Calculations on GaAlInScO6 (space group R3) ((0001)-plane biaxial strain: -1.5%) with vdW-DF yield a conduction-band effective mass of 0.37 m₀.
With GFN1-xTB (tight binding), we obtain for Ti3HfO8 (space group Cm) ((010)-plane biaxial strain: +2.4%) (remark: doubtful) a conduction-band effective mass of 2.81 m₀.
With GGA-PBE, we obtain for Al2GaP3 (space group Cc) ((010)-plane biaxial strain: +3.6%) (remark: doubtful) a conduction-band effective mass of 0.35 m₀.
Calculations on Sc5AlN6 (space group P31m) with GGA-PBEsol yield a conduction-band effective mass of 0.42 m₀.
Calculations on ScGe2SbTe5 (space group P3m1) with rev-vdW-DF2 yield a conduction-band effective mass of 0.41 m₀.
Calculations on Ge3N4 (space group I-43d) with DFT-LDA yield a conduction-band effective mass of 0.22 m₀.
With GGA-PBEsol, we obtain for Sc2PbHfO6 (space group R-3) (at 3 GPa) a conduction-band effective mass of 0.80 m₀.
Calculations on Al3P2As (space group I-4m2) with r²SCAN (remark: doubtful) yield a conduction-band effective mass of 0.33 m₀.
With PBE+D3(BJ), we obtain for an atomically thin sheet of GaTe (biaxially strained in plane by +1.5%) a conduction-band effective mass of 0.28 m₀.
With r²SCAN, we obtain for MnCd3Te4 (space group Pmm2) ((001)-plane biaxial strain: +1.5%) a conduction-band effective mass of 0.14 m₀.
Calculations on Sr2OCl2 (space group Cmmm) (external pressure of 3 GPa) with GGA-PBE yield a conduction-band effective mass of 0.63 m₀.
Calculations on spinel Sn3N4 (space group Fd-3m) (external pressure of 12 GPa) with GGA-PBE yield a conduction-band effective mass of 0.12 m₀.
Calculations on PbCdS2 (space group P3m1) (at 0.5 GPa) with GGA-PBE yield a conduction-band effective mass of 0.42 m₀.
With GGA-PBEsol, we obtain for monoclinic ZrO2 (space group P21/c) a conduction-band effective mass of 1.40 m₀.
With GGA-PBEsol, we obtain for Zn2SSe (space group P3m1) (+0.8% biaxial strain in the (0001) plane) a conduction-band effective mass of 0.13 m₀.
With GGA-PBEsol, we obtain for alpha-B6O a conduction-band effective mass of 0.33 m₀.